First-principles data

Task: estimate the r²SCAN+rVV10 result for a surface Mo atom (bonded to 10 Mo, and to C of the adsorbate; 0.1 Å above the adsorbate-free surface's top heavy atom; one of 2 alike) beside intact adsorbed SiMe3(NHSiMe3) on clean (110) surface of molybdenum (θ = 0.89 nm⁻²).
Answer: shortest bond length Mo-Mo 2.69 Å, longest bond length Mo-Mo 3.15 Å and bond length Mo-C (to the adsorbate) 2.64 Å